Simulation summary

With DFT (r2SCAN), we obtain for ScSnO2 in R-3m a net magnetic moment μ of 0.00 μB/atom.